{"formula": "ZnSbBiS", "sg": "P4/nmm", "case": "under 3 GPa pressure", "xc": "r²SCAN", "volume [Å³/atom]": 23.2}
{"formula": "HgIr4Mn2Ge", "sg": "R-3m", "case": "biaxially strained by +1.5% in the (0001) plane", "xc": "DFT-LDA", "density of states within about 0.2 eV of the Fermi level [states/eV per atom]": 0.641, "spin polarisation near the Fermi level [%]": 85.73, "largest spin moment on one atom [μB]": 3.345}
{"formula": "ordered Cd0.5Zn0.5O", "sg": "P3m1", "case": "biaxially strained by -0.5% in the (0001) plane", "xc": "GGA-PBEsol", "volume [Å³/atom]": 13.9}
{"formula": "Ge2Ti2Te5", "sg": "P-3m1", "case": "biaxially strained by +0.75% in the (11-20) plane", "xc": "rev-vdW-DF2", "lattice constant a [Å]": 3.830, "lattice constant c [Å]": 18.68, "density [g/cm³]": 6.185, "mean distance to the nearest neighbour [Å]": 2.824, "shortest distance from Ge to its first shell of neighbours [Å]": 2.916, "longest distance from Ge to its first shell of neighbours [Å]": 2.919}